{"compound": "CO2 adsorbed on Ru(10-15) precovered with 8.9 CO per nm²", "system": "1.35 nm² cell", "method": "r2SCAN+rVV10//rev-vdW-DF2", "remark": "the same calculation in rev-vdW-DF2 missed its lab check on clean surfaces; the layer rearranges into a higher form than its reference, and a lower one may exist; the search may have missed a lower arrangement of the layer", "adsorption energy (negative if bound) [eV]": -0.74, "change in adsorption energy from the clean surface (positive if weaker) [eV]": 0.74}